First-principles data

monoclinic SiS2 (space group P21/c), +0.5% biaxial strain in the (100) plane by revPBE+D3(BJ) -> E(ε) − E(0) 0.303 meV per atom, ⟨σ_∥⟩ (tension positive) 0.458 GPa
Sc3In2N5 (space group R-3m), -2% uniaxial strain along [0001] by PET-OMAD-S+D3(BJ) (machine-learned potential) -> E(ε) − E(0) 4.792 meV per atom, longitudinal stress in uniaxial tension (+) or compression (−) -6.611 GPa
Li (space group Fm-3m), +2% biaxial strain in the (111) plane by PET-MAD-S 1.6 (machine-learned potential) -> E(ε) − E(0) 1.711 meV per atom, ⟨σ_∥⟩ (tension positive) 0.643 GPa
Si2GeO6 (space group C2), +1.5% biaxial strain in the (001) plane by DFT-PBEsol -> E(ε) − E(0) 1.103 meV per atom, ⟨σ_∥⟩ (tension positive) 1.107 GPa
rhombohedral MgZnO2 (space group R-3m), +0.8% biaxial strain in the (0001) plane by rigid-ion Morse (force field) -> E(ε) − E(0) 1.343 meV per atom, ⟨σ_∥⟩ (tension positive) 2.858 GPa
Si-XII, -1% biaxial strain in the (0001) plane by spline MEAM (force field) (remark: doubtful: this method may have relaxed the cell to another structure than the given one) -> E(ε) − E(0) 4.103 meV per atom, ⟨σ_∥⟩ (tension positive) -3.784 GPa
ScAlO3 perovskite, +2.4% biaxial strain in the (001) plane by DFT-PBE -> E(ε) − E(0) 12.75 meV per atom, ⟨σ_∥⟩ (tension positive) 8.927 GPa
K2TaNbO6 (space group P4mm), +0.8% biaxial strain in the (001) plane by PET-MAD-S 1.6+D3(BJ) (machine-learned potential) -> E(ε) − E(0) 1.786 meV per atom, ⟨σ_∥⟩ (tension positive) 2.787 GPa
CdNi2Br6, 2D sheet, -1% uniaxial strain in its plane, at right angles to a shortest lattice vector by MACE-MPA-0 (machine-learned potential) -> E(ε) − E(0) 0.433 meV per atom, uniaxial membrane stress (negative in compression) -0.327 N/m
rhombohedral Co3Ni2Si10 (space group R-3m), -2% uniaxial strain along [1-100] by PET-OMat-S (machine-learned potential) -> E(ε) − E(0) 2.730 meV per atom, longitudinal stress in uniaxial tension (+) or compression (−) -3.387 GPa
NbSn2SSe5, 2D sheet, +2% biaxial strain in its plane by PET-OMat-S (machine-learned potential) -> E(ε) − E(0) 6.373 meV per atom, average in-plane stress (tensile positive) 1.162 N/m
trigonal ScInN2 (space group P3m1), +1.5% biaxial strain in the (0001) plane by DFT (r2SCAN) -> E(ε) − E(0) 4.010 meV per atom, ⟨σ_∥⟩ (tension positive) 2.813 GPa